Simulation summary

When monoclinic MnCo2Pt4Ni intermetallic (P2/m, No. 10) is calculated with PET-OMat-S (machine-learned potential), the minimum optical phonon frequency ω_min at the Γ point (imaginary modes negative) is 50.96 1/cm.